crystal	system	method	remark	E(0/-1) − E$_V$, with E$_V$ of amorphous InGaZnO$_4$ [eV]	separation between the amorphous InGaZnO$_4$ conduction-band edge and the 0/-1 trap level, E$_C$ − E$_t$ [eV]	E(0/-1) − E$_V$, with E$_V$ of amorphous SiO$_2$ [eV]	separation between the amorphous SiO$_2$ conduction-band edge and the 0/-1 trap level, E$_C$ − E$_t$ [eV]
In on Si's site near the interface of amorphous SiO2 on amorphous InGaZnO4 (model 2)	5.7 Å into the amorphous SiO2 from interface 1, at a site bonded to 4 O	HSE06	one site in one model; this method missed its lab check	0.46	2.16	1.62	5.85